Calculated properties

crystal & space group & method & result \\
\hline
CoFeTa4O12 & Cmmm, no. 65 & r2SCAN+U & mh* (∥ c) 7.0 m0 \\
C3H4ON2S & P-1 & r2SCAN+rVV10 & valence-band hole effective mass at an angle of 26° to the reciprocal axis a* 1.7 m0; effective mass of holes in a direction inclined at 5° to [1−10] 4.2 m0; effective mass of holes at 7° to the ab-plane normal 15 m0 \\
K2CoCl2F4 & C2/m, no. 12 & r2SCAN+U & b-axis hole mass mh,b 6.6 m0; valence-band hole effective mass at an angle of 4° to the reciprocal axis a* 16 m0; mh* (4° from c) 23 m0 \\
Na2Ra2UO2S4 & P-1 & r²SCAN & effective mass of holes in a direction inclined at 8° to [1−10] 2.3 m0; effective mass of holes in a direction inclined at 14° to [10−1] 3.8 m0; effective mass of holes in a direction inclined at 7° to [111] 10 m0 \\
C6H6Cl2CuN4 & P-1, no. 2 & r2SCAN+rVV10 & mh* (5° from c) 4.2 m0; effective mass of holes at 13° to the ac-plane normal 18 m0 \\
LaAg2F11 & Ibam & r²SCAN & b-axis hole mass mh,b 3.8 m0; effective mass of holes in the a direction 3.8 m0; mh* (∥ c) 42 m0 \\
Tl2CdGeSe4 & I-42m, no. 121 & r2SCAN+rVV10 & basal-plane hole effective mass 0.41 m0; mh* (∥ c) 2.9 m0 \\
SrNdCuS3 & Pnma, no. 62 & r²SCAN & b-axis hole mass mh,b 0.85 m0; effective mass of holes in the a direction 2.1 m0; mh* (∥ c) 2.9 m0 \\
MgNi2O4 & I41/a, no. 88 & r2SCAN+U & basal-plane hole effective mass 1.7 m0; mh* (∥ c) 2.1 m0 \\
KMoCl5 & C2/c, no. 15 & r2SCAN+U+rVV10 & effective mass of holes at 5° to the ab-plane normal 9.9 m0; hole effective mass at 5° from the a axis 19 m0; b-axis hole mass mh,b 28 m0 \\
KAg2PSe4 & I-42m, no. 121 & r2SCAN+rVV10 & basal-plane hole effective mass 0.41 m0; mh* (∥ c) 0.60 m0 \\
AgHg2AlTe4 & I-42m, no. 121 & r2SCAN+rVV10 & basal-plane hole effective mass 0.66 m0; mh* (∥ c) 0.59 m0 \\
RbNa5P2 & Immm, no. 71 & r2SCAN+rVV10 & effective mass of holes in the a direction 0.46 m0; b-axis hole mass mh,b 2.4 m0; mh* (∥ c) 25 m0 \\
C7H7NO4S & P21/c, no. 14 & r2SCAN+rVV10 & effective mass of holes in the a direction 16 m0; b-axis hole mass mh,b 17 m0 \\
Rb2Eu(CO3)2 & R-3m, no. 166 & r²SCAN & basal-plane hole effective mass 44 m0 \\
La2ZnMnO6 & R-3, no. 148 & r2SCAN+U & basal-plane hole effective mass 1.6 m0; mh* (∥ c) 1.2 m0 \\